Computed values

When SrBaPCl in R3m, #160 is calculated with PBEsol+D3(BJ), the average volume per atom is 30 Å³ per atom.

We ran HISS+SOC on AlZn3Pd4 in I4/mmm, #139 and found that its average volume per atom is 14 Å³ per atom.

When CoNiO2 in R-3m, #166 is calculated with rigid-ion Morse (force field), the average volume per atom is 13 Å³ per atom.

When NiFeCo2Zr2 in C2/m, #12 is calculated with EAM (force field), the average volume per atom is 14 Å³ per atom.